Computed values

Compound  System  Method  Remark  Result
WF6 adsorbed on amorphous HfO2 with 6.7 F per nm²  coverage 0.84 per nm², intact  r2SCAN+rVV10  one small patch, and a learned potential made the glass; the surface is metastable, as it has a lower form; a bond of the surface opens  slab deformation energy 4.56 eV; distortion energy of the adsorbate, E_dist,ads 4.26 eV; interaction energy (E_int) of the distorted fragments, adsorbate and surface -10.53 eV; nonlocal dispersion contribution to the adsorption energy -0.51 eV
the gas-phase reaction Sc2Cp4Cl2 → 2 ScCp2Cl  -  RPBE//PBE0-D3(BJ)  not checked against measurements  ΔH_diss(298 K) 59.8 kJ mol⁻¹